γ′-Ni₃Al by optB88-vdW//rev-vdW-DF2 → enthalpy of formation -0.44 eV atom⁻¹ [expt.: formation enthalpy = -36.6 kcal/mol (L1_2)]
the reaction CH3C(CH)(CH3)NH2* → CH3C(C)(CH3)NH2* + H* on Rh(111) by rev-vdW-DF2 (remark: this method missed its lab check) → intrinsic activation energy of the surface step, from the adsorbed reactant 0.32 eV
Ir/Co(10-10) (single adatom) by RPBE → nearest-neighbor Co distance at the lowest-energy site 2.41 Å, height h at the preferred adsorption site, above the top atom of the clean surface 1.38 Å, Bader charge at the preferred adsorption site -0.52 e, magnitude of the adatom's Hirshfeld magnetic moment (spin only) at the lowest-energy site 1.38 Bohr magnetons
gas-phase abstraction from TiI₄ by SiCl₃ to form TiI₃ and SiCl₃I by ωB97X-D3(BJ) → 298 K reaction entropy at 1 bar 14.5 J/(mol K), ΔZPVE from reactants to products 1.1 kJ/mol
rhombohedral Bi2Te3 [R-3m], Ga on Bi's site by r2SCAN+rVV10 with HSE06 band edges (remark: a charge may not be stable; spin-orbit coupling matters here, and is left out; this method missed its lab check) → trap level Et − Ev (0/−2) 0.68 eV, trap depth Ec − Et (0/−2) 0.16 eV
amorphous oxide of In and Zn in the atomic ratio 1:3, Zn atom (neighbours O at 1.88, 1.99, 2.03 and 2.08 Å; nearest metal Zn at 2.94 Å; 3.68 Å from the defect) at an O vacancy (charge +2; the missing O was bonded to 4 In; nearest metals In at 2.2 Å, In at 2.5 Å, In at 2.6 Å, In at 2.6 Å and Zn at 2.9 Å) by DFT (r2SCAN) (remark: such values missed their lab check; a learned potential made the glass) → zinc-67 quadrupolar coupling C_Q -23.0 MHz, quadrupole asymmetry parameter η 0.26
reaction SiH2OC(CH3)(CHC(CH3)(O))* → SiHOC(CH3)(CHC(CH3)(O))* + H* on Sc/Si-terminated ScSi(010) (axes c < a < b) by r2SCAN+rVV10//rev-vdW-DF2 (remark: the same calculation in rev-vdW-DF2 missed its lab check; the program warned about an electronic state; the barrier may be too low, as DFT didn't follow the whole path) → intrinsic activation energy of the surface step, from the adsorbed reactant 0.44 eV
I⁻ + TiCl⁺ ion-pair channel of gas-phase TiClI under electron impact by CCSD(T)//ωB97X-D3(BJ) (remark: not checked against measurements) → minimum energy thermochemically required for the reaction at 0 K 7.75 eV
gas-phase reaction CH2ICHO → CH2CHO + I by ωB97M(2)//PBE0-D3(BJ) → enthalpy of reaction at 298 K 200.2 kJ/mol
ScPdGe [P-62m, #189], r2SCAN structure by DFT-PBEsol → Fermi velocity averaged over the Fermi surface 3.94 ×10⁵ m/s
amorphous TiO₂ surface bearing 4.1 OH groups per nm², reaction Ru(tmm)(CO)3 → Ru(tmm)(CO)2* + CO (Ru(tmm)(CO)3 = tricarbonyl(trimethylenemethane)ruthenium) at a full inhibitor layer of acetylacetone (enol) (bound by Hacac + OH* → C5H7O2* + H2O; 2.0 per nm²), 1.46 nm² cell, gas at 10 Pa by transition-state theory on r2SCAN+rVV10 (remark: not checked against measurements; an unconfirmed saddle; one patch of a glass that a learned potential made; with estimated vibrations) → log₁₀ of the net reaction rate per surface site (s⁻¹) at 150 °C, side reactions ignored -16.7, log₁₀ of the net reaction rate per surface site (s⁻¹) at 250 °C, side reactions ignored -13.7, log₁₀ of the net reaction rate per surface site (s⁻¹) at 350 °C, side reactions ignored -11.6
the gas-phase silylation Ta(CH3)3Cl2 + SiH4 → Ta(SiH3)(CH3)2Cl2 + CH4 by transition-state theory with Eckart tunneling on CCSD(T)//ωB97X-D3(BJ) (remark: not checked against measurements; its basis overbinds saddles with such heavy atoms, so the barrier is probably too low) → log₁₀[k∞(100 °C)/(cm³ molec⁻¹ s⁻¹)] -30.5, log₁₀[k∞(200 °C)/(cm³ molec⁻¹ s⁻¹)] -27.0, log₁₀[k∞(300 °C)/(cm³ molec⁻¹ s⁻¹)] -24.6, log₁₀[k∞(400 °C)/(cm³ molec⁻¹ s⁻¹)] -22.8
amorphous InGaZnO4 of low density (5.53 g/cm³), O atom (bonded to 3 In; 2.88 Å from the defect) at interstitial H (charge -1; as H on metal; nearest metals In at 1.8 Å, In at 2.3 Å, Ga at 3.2 Å, Zn at 3.5 Å and Ga at 3.5 Å) by DFT (r2SCAN) (remark: such values missed their lab check; a learned potential made the glass; usually not the lowest form at this charge) → ¹⁷O quadrupole coupling constant (C_Q) 5.27 MHz, quadrupole asymmetry parameter η 0.13
B2 RuAl [Pm-3m, #221], point defect Re_Ru by DFT-PBEsol (remark: not checked against measurements) → one third of the trace of the isotropic elastic dipole tensor, Tr(P)/3 (positive if the defect expands the lattice) 2.4 eV
N-doped tetragonal (P42/nmc) ZrO₂ with N on 3.12% of anion sites and charge-compensating O vacancies on 1.56% of O sites, stress-free, Zr32O61N2 cell by DFT (r2SCAN) (remark: not checked against measurements) → mean optical dielectric constant 5.18
4H-SiC, point defect Crᵢ by DD-RSH-CAM (remark: a lower state may be missing; this method missed its lab check) → highest stable defect charge state 3 e